According to one-shot HSE06 on r²SCAN+rVV10 orbitals and geometries, a vacuum-separated Hf0.5Zr0.5O2 (-101) slab containing 8 cation layers and constructed from the monoclinic structure (space group P21/c) (Hf and Zr in alternate planes, with 2 H2O taken up on each face per 35 Å² cell) (remark: not checked against measurements; sensitive to the arrangement of H; the k-mesh can miss a band edge) has an energy from the valence band maximum to the vacuum level (average of both surfaces) of 7.36 eV, an electron affinity referenced to the mean vacuum level of the two surfaces of 1.80 eV and a computed energy gap (counting any surface states) of 5.6 eV.

At the r²SCAN+rVV10 level, a vacuum-separated ZrO2 (011) slab containing 8 cation planes and constructed from the nonpolar orthorhombic structure (space group Pbcn) (indexed on a 5.0 × 5.6 × 5.2 Å cell, with 3 H2O taken up on each face per 38 Å² cell) (remark: not checked against measurements; the Pbcn crystal isn't quite a minimum; sensitive to the arrangement of H; the k-mesh can miss a band edge) shows an ionisation potential referenced to the higher of the two faces' vacuum levels of 6.65 eV, an IE (lower-E_vac face) of 6.12 eV, an E_vac − E_CBM at the surface with the higher vacuum level of 1.94 eV, an electron affinity χ at the face with the lower vacuum level of 1.41 eV and a computed energy gap (counting any surface states) of 4.7 eV.

According to one-shot HSE06 on r²SCAN+rVV10 orbitals and geometries, a substrate-free HfO2 film with a thickness of 6 cation layers, cut parallel to the (100) plane of the polar Pca21 crystal (polar axis c, 1×2 cell, bare) (remark: this method missed its lab check; the k-mesh can miss a band edge) has a mean bulk-based ionization potential (IP) of the top and bottom surfaces of 8.79 eV.